DFT results

Calculations on the etch step (*NH)2(*O)SiF + HF(g) + H2O(g) → (*NH)(*O)SiF2···*NH2 + H2O(g) (HF adding across the Si-N back bond, with H2O as the proton's relay; NH in place of two of the site's O neighbours) on hydroxylated α-cristobalite SiO2(101) surface with a single-silanol density of 4.9 OH/nm² (1.63 nm² cell) with ωB97M-V//r2SCAN+rVV10 (remark: not checked against measurements) yield a co-adsorption energy of both molecules before reaction (negative if bound) of -1.14 eV, a reaction energy from the separated reactants to the separated products of -0.31 eV, an overall reaction energy at the most favorable site found, separated reactants to separated products of -0.50 eV and a reaction energy to the adsorbed products, referenced to the separated reactants, excluding desorption of -0.86 eV.